We ran r2SCAN meta-GGA on GB diffusion of Au in the Σ5 (310)[001] symmetric tilt GB of fcc Rh (remark: this method missed its lab check; may depend on the cell's width) and found that its Ea along [001], with any defect formation energy included is 1.97 eV, its Ea along [13̄0], with any defect formation energy included is 2.11 eV, its activation energy difference relative to bulk diffusion, along the easiest direction is -1.47 eV and its activation energy in the easiest direction minus the bulk value, plus the segregation energy is -2.11 eV.

We ran DFT (PBEsol) on O diffusion along the Σ17 (410)[001] symmetric tilt grain boundary in fcc Cu (remark: the same calculation in r2SCAN missed its lab check) and found that its Ea along [001], with any defect formation energy included is 0.38 eV, its Ea along [14̄0], with any defect formation energy included is 1.31 eV, its activation energy difference relative to bulk diffusion, along the easiest direction is -0.19 eV and its activation energy in the easiest direction minus the bulk value, plus the segregation energy is -1.47 eV.

When F diffusion along the Σ9 (114)[1-10] symmetric tilt grain boundary in fcc Ir is calculated with r2SCAN meta-GGA (remark: this method missed its lab check), the Ea along [11̄0], with any defect formation energy included is 0.98 eV, the Ea along [221̄], with any defect formation energy included is 3.52 eV, the activation energy difference relative to bulk diffusion, along the easiest direction is -1.96 eV and the activation energy in the easiest direction minus the bulk value, plus the segregation energy is -3.62 eV.